[rev-vdW-DF2] Si2H6 adsorbed on Si-terminated IrSi(011) (axes b < a < c) precovered with 4.4 PF3 per nm², 1.57 nm² cell: sum of net atomic Bader charges over the adsorbate = 0.04 e, adsorbate-induced work function change = 0.00 eV, highest-frequency harmonic mode of the adsorbate = 2165 1/cm